First-principles data

(100)-oriented intermetallic Hf₂PtGa₂ surface [C2/m, no. 12], film thickness 9.0 Å / GGA-PBEsol / DOS within ~0.2 eV of E_F: 0.753 states/eV per atom
ilmenite-type NiTiO₃, Ge-for-Ni substitution (Ge_Ni), substituted fraction x = 1/8 / BEEF-vdW (remark: not the ground state; doubtful: it includes the strain energy of another functional's geometry) / ΔE_sub: -0.2 eV
BaCuBiSe3 [P21/m], (010) surface, 8.3 Å film / HSE / calculated electronic band gap: 1.9 eV
intermetallic Hf₃Fe₂Cu [P4/mmm, no. 123] / SevenNet-0 (machine-learned potential) (remark: without LO-TO splitting) / highest optical phonon frequency at Γ: 174 cm^-1
Ti3RePd10Cu2 [Pmmm] / GGA-PBEsol / average bond length from Re to its 12 closest atoms: 2.726 Å
Pb₄SnSe₃Te₂ [Cm, no. 8] / GGA-PBEsol / mean atomic volume: 30 Å³ per atom
titanium aluminum oxide Ti₂AlO₅ [Cmcm, no. 63], (001) slab, film thickness 19.3 Å / r²SCAN / surface energy γ: 1.6 J/m²
magnesium vanadium oxide MgVO₃ [Cmcm, no. 63], Co-for-Mg substitution (Co_Mg), substituted fraction x = 1/6 / r2SCAN+rVV10 / total spin magnetic moment of the cell: 9 Bohr magnetons / max. atomic spin moment m_s: 2.536 Bohr magnetons
Sc₂SiTe [R3̄m, no. 166] / GGA-PBEsol / DOS within ~0.2 eV of E_F: 0.217 states/eV per atom / ⟨v_F⟩: 5.752 10⁵ m/s / G_H: 40.28 GPa / VRH-averaged elastic modulus E: 102.3 GPa / c11: 121.3 GPa / c12: 43.19 GPa
(001)-oriented intermetallic Ag₃Cu surface [P4/nmm, no. 129], film thickness 15.3 Å / GGA-PBEsol / calculated electronic band gap: 0.0 eV
scandium aluminum telluride ScAlTe₃ [R3̄, no. 148] / GGA-PBEsol / c44: 23.31 GPa / energy of mixing ΔE_mix (reference states: Sc₂Te₃ and Al₂Te₃, both in space group R3̄): 34.09 meV/atom / Poisson's ratio ν_H in the Hill approximation: 0.261 / longitudinal acoustic velocity (polycrystalline average): 3.575 km s⁻¹ / polycrystalline transverse sound velocity: 2.033 km s⁻¹ / Debye temperature (elastic): 223.8 K
ordered Ag₃Si₀.₅Ge₀.₅Te₄ [Pm, no. 6] / PET-OMAD-S (machine-learned potential) / G_H: 9.64 GPa / VRH-averaged elastic modulus E: 27.05 GPa / ω_max(Γ) of the simulation cell: 325.7 cm^-1 / energy of mixing ΔE_mix (reference states: Ag₃SiTe₄ and Ag₃GeTe₄, both in space group Pmn21): 0.143 meV/atom / Poisson's ratio ν_H in the Hill approximation: 0.402 / longitudinal acoustic velocity (polycrystalline average): 3.096 km s⁻¹
intermetallic TaPd₂ [Immm, no. 71], In-for-Ta substitution (In_Ta), substituted fraction x = 1/9 / GGA-PBEsol / ΔE_sub: 0.6 eV
gallium sulfide Ga₂S₃ [Cmc2₁, no. 36], atomically thin sheet, 2 monolayers / r2SCAN+D3(BJ) (remark: doubtful) / harmonic mean of the directional hole effective masses: 1.631 m_0
potassium manganese chloride K₄MnCl₆ [Im3̄m, no. 229], Br-for-Cl substitution (Br_Cl), substituted fraction x = 1/18 / SevenNet-0+D3(BJ) (machine-learned potential) / ΔE_sub: 0.3 eV
tantalum cobalt silicide TaCo₆Si₆ [P6/mmm, no. 191] / r²SCAN / DOS within ~0.4 eV of E_F: 0.496 states/eV per atom